{"compound": "aqueous oxidation of the Ge-Ge bond of GeH3-GeH3 (a cluster model of germanium) by H2O2 with F⁻", "system": "1 mol dm⁻³ preassociated etchant, 3 further water molecules treated explicitly, oxidation in one elementary step", "method": "LC-ωPBE-D3(BJ)/SMD//B3LYP-D4", "remark": "this method missed its lab check; ωB97M-V's barriers for Ge and SiGe are far above those from measured etch rates", "Gibbs energy barrier at 25 °C (largest rise from the reactants or any minimum reached first) [kJ/mol]": 188.4, "log10 of the Eyring rate per bond in s⁻¹ (25 °C, 1 mol/L of preassociated etchant)": -20.2}
{"compound": "aqueous cleavage of the Si-Si bond of SiF-Si at a corner of a ten-atom cage cut from silicon and capped with H, as on a (111) face (a cluster model of silicon) by acid hydrolysis with H3O⁺", "system": "+3 explicit H2O, 1 M etchant, associative route, 2nd alternative to the lowest route found", "method": "r²SCAN-D4/SMD//B3LYP-D4", "remark": "this method missed its lab check; a structure keeps a stray imaginary mode; probably too high, as the hydronium must stay beside the bond", "Gibbs energy barrier at 25 °C (largest rise from the reactants or any minimum reached first) [kJ/mol]": 164.7}